First-principles data

Task: estimate the HSE06 result for a neutral Ga-on-Hf antisite in Hf3Zr7Ga3Sb3 (space group P-62m) (32-atom cell, from the pure elements) (remark: doubtful: it includes the strain energy of another functional's geometry).
Answer: formation energy 1.79 eV

Q: What does PET-MAD-S 1.6 (machine-learned potential) give for a V_Sb^{×} center (next to 10 Ti) in Ti10ZnSb5 (space group C2, #5) (32-atom cell, from the pure elements)?
A: The formation energy is 3.85 eV.

Task: estimate the r2SCAN result for Ba4Sr4CuAg3Sb4 (space group P-43m, #215).
Answer: computed band gap 0.36 eV

Q: What does PBEsol give for a neutral Mg vacancy in Mg2Sc3Ag (space group P4/mmm) (24-atom cell)?
A: The density of states within about 0.4 eV of the Fermi level is 1.199 states/eV per atom.

Task: estimate the r²SCAN+D3(BJ) result for Zr2TiN (space group P6_3/mmc, #194).
Answer: formation energy -0.96 eV/atom

Q: What does PET-OMat-S (machine-learned potential) give for NiZn13 (space group C2/m, #12)?
A: The bulk modulus is 80 GPa.

Q: What does PBEsol give for a neutral Nb-on-Mo antisite in NbWMo2Si8 (space group I4/mmm) (24-atom cell)?
A: The density of states within about 0.4 eV of the Fermi level is 0.260 states/eV per atom.

Q: What does MS-PBEl give for the (001) facet of Sr2Au (space group Pnnm, #58) (4.5 Å film)?
A: The work function is 2.66 eV.

Task: estimate the ωB97X result for Ti4Fe3RuAl8 (space group P-43m).
Answer: computed band gap 4.49 eV

Q: What does r²SCAN+rVV10 give for a P_Sb center in GaAl5As5Sb (space group P3m1, #156) (1 in 4)?
A: The substitution energy is -1.20 eV.

Q: What does HSE06 give for the (110) facet of ordered MgSe0.5Te0.5 (space group P4/mmm, #123) (8.6 Å film)?
A: The ionization energy is 5.71 eV.

Q: What does HSE06 give for the (010) surface of CaLa2HfO6 (space group P21/c) (11.9 Å film)?
A: The electron affinity is 1.68 eV.

Task: estimate the r2SCAN result for the (010) facet of K2BeO2 (space group P2_1/c, #14) (11.5 Å film).
Answer: ionization energy 3.42 eV

Q: What does r2SCAN give for CaGe2P2 (space group R-3m, #166)?
A: The density of states within about 0.2 eV of the Fermi level is 0.062 states/eV per atom.

Task: estimate the HSEsol result for Y2OsNiSi2Ge2 (space group Pm, #6).
Answer: computed band gap 0.00 eV

Task: estimate the vdW-DF-cx+U result for an In_Zn center in orthorhombic perovskite zinc metagermanate (1 in 8).
Answer: computed widest gap near the Fermi level 2.081 eV and computed gap between filled and empty levels 0.000 eV

Q: What does mBEEF give for Mo2W2ReS9Te (space group Cm, #8)?
A: The net magnetic moment is 0.05 μB/atom.

Q: What does MACE-MPA-0 (machine-learned potential) give for ScPd2Cu (space group I4/mmm, #139)?
A: The elastic constant C44 is 67.14 GPa, the Poisson's ratio (Hill average) is 0.329, the longitudinal speed of sound in a polycrystal is 4.800 km/s, the transverse speed of sound in a polycrystal is 2.424 km/s and the elastic Debye temperature is 323.0 K.

Q: What does HSE06 give for a V_As^{×} center in ordered Rb0.5Na2.5As (space group Immm, #71) (32-atom cell)?
A: The largest spin moment on one atom is 0.020 μB.

Task: estimate the optB86b-vdW result for a V_Te^{×} center (site 5 of 9) in ordered ZnS0.1Te0.9 (space group P1, #1) (40-atom cell, from the pure elements) (remark: doubtful: it includes the strain energy of another functional's geometry).
Answer: formation energy 2.80 eV

Q: What does r²SCAN+SOC give for Sc8Te (space group P-62m, #189)?
A: The density of states within about 0.2 eV of the Fermi level is 0.983 states/eV per atom.

Task: estimate the r²SCAN+D3(BJ) result for a sheet of Zr3TaSe8 (space group R-3m, #166) (2 layers).
Answer: cleavage energy 0.36 J/m2

Task: estimate the PBEsol result for an O_i^{×} center in Ca3MnNiO6 (space group R-3c, #167) (44-atom cell, from the pure elements) (remark: not the ground state).
Answer: formation energy 1.19 eV

Task: estimate the LDA result for the (0001) surface of Mg4PdAu2 (space group R-3m) (7.3 Å film).
Answer: work function 3.63 eV